Calculated properties

- rhombohedral Ta5W3 [No. 155], +2% uniaxial strain along [0001]: OFR2 electronic density of states near the Fermi level (within about 0.2 eV) 1.072 states/eV per atom